Computed values

Crystal & Symmetry & Case & Theory & Result \\
\hline
CrB & Cmcm & - & r²SCAN+SOC & m$_{orb}$(Cr) for M ∥ [0 0.40 1] -0.002 μB; m$_{orb}$(Cr) for M ∥ [0 −0.34 1] -0.002 μB \\
YAuIn2 & Cmcm & 197Au Mössbauer spectrum & DFT-r2SCAN & Mössbauer quadrupole splitting of gold 1.02 mm/s; gold electric field gradient (V$_{zz}$) 9.03 ×10²¹ V/m²; Au quadrupolar asymmetry parameter η$_Q$ 0.61 \\
NiMoAsO & Pmmn & - & DFT-r2SCAN & volume per atom 12.0 Å^3/atom \\
antimony-selenium-sulfur glass (22 at.% Sb, 18 at.% Se and 60 at.% S) & - & - & DFT-r2SCAN & dielectric constant κ (static) 10.390 \\